XeF2 adsorbed on fluorinated rutile TiO2(110), with 5.2 terminal F and 5.2 bridging F per nm², coverage 0.87 per nm², intact; r²SCAN+rVV10 (remark: not checked against measurements; depends on the slab's thickness; the surface is metastable, as it has a lower form); ΔE_ads (negative means binding) -0.32 eV
the aqueous cleavage of the Si-N bond of Si(NHSiH3)2(OH)-NHSiH3 (a cluster model of silicon nitride) by HF, 3 further explicit waters, etchant at 1 mol/L, associative path; ωB97M-V/SMD//B3LYP-D4 (remark: this method missed its lab check; ωB97M-V's Si-N barriers are far below those from measured etch rates); largest free energy barrier at 25 °C measured from the reactants or any preceding minimum 45.4 kJ/mol; log10 of the pseudo-first-order Eyring rate constant per bond in s⁻¹ at 25 °C and 1 mol/L etchant 4.8; log10 of the bimolecular Eyring rate constant per bond (L mol⁻¹ s⁻¹, 25 °C, dilute limit) 4.8
surface vacancy in fcc Cu(210), unreconstructed surface; RPBE + transition-state theory with r²SCAN vibrations (remark: the same calculation in r2SCAN missed its lab check on pure metals' adatoms; this ideal face wouldn't be stable in equilibrium); log10 D of the defect itself, not weighted by its concentration, in cm²/s at 300 °C along [001] -6.3
low-density a-InGaZnO4 model with ρ = 4.75 g·cm⁻³, O atom (bonded to 1 In, 1 Ga and 1 Zn; 3.90 Å from the defect) at an O vacancy holding one H (charge -1; as H on metal; the missing O was bonded to 2 In, 1 Ga and 1 Zn; nearest metals Ga at 1.7 Å, Zn at 2.6 Å, In at 2.6 Å, In at 3.0 Å and Zn at 3.4 Å); DFT (r2SCAN) (remark: not checked against measurements; a learned potential made the glass; it may ionize in a larger cell; metals trap two of the electrons, and in HSE06 such forms are almost never as stable as charge +1; includes a lasting rearrangement of the glass; without the cell's charged background, about 0.2 eV higher per unit of positive charge; with the core hole its sign may differ); initial-state O 1s binding energy relative to the average for oxygen in the defect-free film -0.12 eV; change in the atom's initial-state O 1s binding energy on introducing the defect -0.58 eV
amorphous mixed oxide of indium, gallium and zinc in the atomic proportions 1:1:2, O atom (bonded to 2 In and 1 Ga at 1.85 to 2.20 Å), melt-quench model no. 1, without defects; LAK on r²SCAN geometries (remark: such values missed their lab check; a learned potential made the glass); electric quadrupole coupling constant C_Q of the O-17 nucleus 3.74 MHz
reaction 2 Al(CH3CH(CH2)CH3)3(g) + Ni(Me-amd)2(g) → Ni(s) + 2 Al(CH3CH(CH2)CH3)2(Me-amd)(g) + 2 CH3C(CH2)CH3(g) + H2(g), Me-amd: N,N'-dimethylacetamidinate; ωB97M(2) with measured sublimation enthalpies (remark: the same calculation in ωB97M-V missed its lab check); ΔH_rxn(298 K) -2.06 eV
intermetallic La2Ni2In in Pbam, r2SCAN-optimized geometry with lattice parameters c < a < b; DFT (r2SCAN); Fermi velocity averaged over the Fermi surface 3.58 ×10⁵ m/s
titanium aluminide (TiAl) in P4/mmm, randomly located titanium vacancy defects (V_Ti), 12% of Ti sites, equivalent to 5.9 per 100 total lattice sites; LDA on PBEsol geometries (remark: a cell changed shape, which a film might not allow); Fermi-level DOS per atom 0.90 states/(eV atom)
P42/nmc tetragonal HfO2 containing 3.12% lanthanum and 3.12% niobium on the metal sites, zero pressure, one Hf30LaNbO64 SQS; r²SCAN+rVV10 (remark: not checked against measurements; the tetragonal cell is distorted, and is tetragonal only on average); VRH bulk modulus 202 GPa; arithmetic mean of the Voigt and Reuss shear moduli 71 GPa
breaking of the Al-O bond in a cluster model of Al2O3, Al(OH)2(H2O)-OAl(OH)2(H2O), by aqueous H2O2 along a pathway that preserves the latter's O-O bond, 3 additional explicit water molecules, 1 M etchant, pathway in which the metal first binds the incoming group; PBE0-D3(BJ)/SMD//B3LYP-D4 (remark: this method missed its lab check; the change with temperature is unreliable; the metal has fewer neighbors than in many solids, so may react far more easily than its film; the metal may hold too few waters; ωB97M-V's barriers on metals are below measured ones; forms with a further bridge, which can be much lower, were left out); log10 of the pseudo-first-order Eyring rate constant per bond in s⁻¹ at 80 °C and 1 mol/L etchant 4.4
diamond cubic silicon in Fd-3m, Mn(i) center, charge 0, spin 3/2, about C3v symmetry, nucleus: Si with 4 Si at 2.34 to 2.40 Å and 1 Mn at 2.78 Å, 2.78 Å from the atom with the most spin, mean of 3 alike; PBEsol on HSE06 geometries (remark: the isotropic part lacks core polarization); Si-29 contact hyperfine constant -2.27 MHz; silicon-29 dipolar hyperfine coupling constant (A∥ − A_iso)/2 0.22 MHz
amorphous HfO2 with 6.7×10¹⁴ OH/cm², reaction O-H* + HfCp(OMe)3 → O-Hf(OMe)3* + CpH (HfCp(OMe)3 = (cyclopentadienyl)trimethoxohafnium), surface cell area 1.19 nm²; r²SCAN+rVV10 (remark: one patch of a glass that a learned potential made); d_Hf-O (new bond, product state) 1.96 Å